With PBEsol on HSE06 geometries, we obtain for Ge on Ga's site next to Li on Ga's site in wurtzite GaN (P63mc) (charge 0, spin 1/2, about Cs symmetry, nucleus: Ga with 4 N at 1.94 to 1.96 Å, 4.36 Å from the atom with the most spin, mean of 2 alike) (remark: the isotropic part lacks core polarization) a ⁶⁹Ga isotropic hyperfine coupling of -7.71 MHz and a ⁶⁹Ga anisotropic hyperfine parameter b (A∥ = a + 2b) of 0.96 MHz.

Calculations on carbon at the coincidence-lattice interface of iridium (111) with the oxygen-terminated (0001) face of α-quartz SiO2 (one solute atom per 0.83 nm², matched at 13:4 surface cells, rotated by 13.9°, SiO2 strained by -0.4% and -0.4%) with PBEsol (remark: the same calculation in r2SCAN missed its lab check; an idealized interface, with no sites tried inside the SiO2; the partner has distorted; may depend strongly on the coverage; the fracture surfaces are metastable; the bare oxygen-rich face may have a lower form) yield a free-surface minus interface segregation energy per solute atom (Rice-Wang, negative = embrittling), with the solute on the Ir fracture surface of 0.22 eV.